DFT results

Formula; Symmetry; System; Functional; Remark; Result
InGaAlN3; Cc; Si(N) defect (next to 1 Al, 2 Ga and 1 In), 4.17% Si; DFT (PBEsol); -; "net spin magnetization integrated over the cell 1 μB; largest atomic spin magnetic moment 0.230 μB"
O′3-type Na3SbCo2O6 (010); -; 9.1 Å film; DFT (PBEsol); -; E_surf 0.69 J/m²
Fe2Co (11-20); P-6m2; 7.3 Å film; DFT (PBEsol); doubtful; theoretical bandgap 0.00 eV
Ge2Mg2Se2STe; Cm; -; HSE06 hybrid DFT; -; cell volume per atom 22.7 A^3/atom
La2ScGe2; P4/mbm; -; vdW-DF3-opt2; -; density of states N(E) averaged over approximately EF ± 0.4 eV 0.865 states/eV per atom
Rb4KI5; I4/mmm; -; DFT-LDA; -; hole effective mass (harmonic mean over directions) 1.131 m0
CrB-type yttrium monosilicide (001); Cmcm; 5.7 Å film; r2SCAN+D3(BJ)-ATM; -; work function φ 3.10 eV
La4Ga2Al; R-3m; -; SOGGA; -; density of states N(E) averaged over approximately EF ± 0.2 eV 1.067 states/eV per atom
NiAu3; P4/mmm; Va(Au)^{0} defect (12-fold site), 32-atom cell, Au-rich; HSE06 hybrid DFT; doubtful: it includes the strain energy of another functional's geometry; E_form 0.77 eV
La2CrGa6; Fm-3m; Ga(Cr)^{0} defect, 36-atom cell; N12; not the ground state; "density of states N(E) averaged over approximately EF ± 0.4 eV 0.491 states/eV per atom; degree of spin polarisation around EF 11.33 %; largest atomic spin magnetic moment 1.228 μB"
ZrMoCr2C2; P4mm; -; r2SCAN meta-GGA; -; "cell parameter a 3.160 Å; c-axis lattice parameter 7.090 Å; crystallographic density Dx 7.393 g/cc; average nearest-neighbor distance 2.011 Å; Zr–neighbour distance averaged over the 5 closest atoms 2.233 Å"
Mg3Ag2Ga9 (100); C2/m; 12.0 Å film; DFT (PBEsol); -; work function φ 4.00 eV
AgNCS; P21/m; -; rev-vdW-DF2; doubtful; hole effective mass (harmonic mean over directions) 0.690 m0
La8AgCu2; C2/m; (110) surface, 14.8 Å film; r2SCAN+SOC; doubtful: it includes the strain energy of another functional's geometry; E_surf 0.90 J/m²
Nb4V2C3; P31m; -; DFT (PBEsol); -; lowest ω_opt(Γ) (< 0 if imaginary) 166.5 cm-1
PdNi3Se6; R3; neutral Se vacancy (site 2 of 2), 30-atom cell, from the pure elements; r2SCAN meta-GGA; -; E_form 1.20 eV
RuCo2Rh6; Immm; -; MACE-MPA-0 (machine-learned potential); -; "transverse acoustic velocity vT in polycrystalline form 3.472 km s⁻¹; Debye temperature derived from elastic moduli 482.2 K"
Rh3Sn4; R-3m; -; HSE06 hybrid DFT; -; density of states N(E) averaged over approximately EF ± 0.2 eV 0.343 states/eV per atom
La5Si2Sb; Fmmm; Ga(Si) defect, 1 in 8; HSE06 hybrid DFT; doubtful: this method may have relaxed the cell to another structure than the given one; substitutional energy 0.08 eV
CoAlCl6; -; neutral Co vacancy in a sheet, 32-atom cell; HISS; -; "theoretical largest energy gap near the Fermi level 2.966 eV; theoretical E_gap (HOMO-LUMO) 0.345 eV; net spin magnetization integrated over the cell 3 μB; largest atomic spin magnetic moment 0.368 μB"
La2TaIr3Si4; P-4m2; Nb(Ta) defect, 1 in 4; r2SCAN+SOC; doubtful: it includes the strain energy of another functional's geometry; substitutional energy -0.09 eV
ordered Sn0.5Si2.5N4; Pm; Ge(Si) defect (site 5 of 5), 1 in 10; HSE06 hybrid DFT; -; "theoretical largest energy gap near the Fermi level 4.425 eV; theoretical E_gap (HOMO-LUMO) 4.425 eV"
Zr2Al3; P4/m; (110) surface, 14.0 Å film; r2SCAN meta-GGA; -; work function φ 3.59 eV
Ti4C3O; Pm-3m; -; WC; -; density of states N(E) averaged over approximately EF ± 0.4 eV 0.336 states/eV per atom